CuVMoO$_6$ (space group C2) was studied in r2SCAN, where its largest atomic moment equals 0.41 μB and its magnetisation equals 0.00 T. ScMnCo$_4$Al$_2$ (space group P4/mmm) (double counting: fixed, bands: r2scan, kelvin: 600) was studied in r2SCAN+DMFT at 600 K with a fixed double counting, paramagnetic, with an assumed rate for phonons, where its resistivity at 600 K by DMFT equals 229 μΩ cm. Within Meep, on r2SCAN+U with the gap of HSE06, CrTi$_2$V$_2$O$_8$ (space group P1) (gap: HSE06, wavelength: 193, period: 100, width: 36, height: 150) is found to have a wire-grid extinction ratio at 193 nm of 38.2 dB and a wire-grid transmittance at 193 nm of 16 %. Ag$_2$Cu$_4$Ta$_2$TeSe$_7$ (space group Cm) was studied in r2SCAN+rVV10 with the gap of HSE06, with independent particles, where its film's extinction coefficient k at 193 nm equals 1.27 and its film's refractive index n at 193 nm equals 2.28.